Computed values

Calculations on V₆MoFe in Pm3̄ with MACE-MPA-0 (machine-learned potential) yield a bulk elastic modulus of 154 GPa.
Calculations on TiNiPt2Ga2 in Amm2 with r2SCAN yield a density of 12.36 g/cm^3, a mean nearest-neighbour distance of 2.574 Å, a lattice constant a of 3.904 Å, a b of 3.888 Å, a lattice parameter c of 11.26 Å and an average bond length from Ga to its 12 closest atoms of 2.713 Å.
With HSE06, we obtain for Mn₂Cu₅Ni₅ in Pmm2 (SL with (m, n) = (1, 1)) (remark: not the ground state) an electronic density of states near the Fermi level (within about 0.4 eV) of 0.311 states/eV per atom, a DOS spin polarization near E_F of -28.00 % and a largest atomic spin magnetic moment of 4.173 μ_B.
Calculations on antiperovskite Sr₃SnO with r2SCAN yield a volume of 27.4 A^3/atom.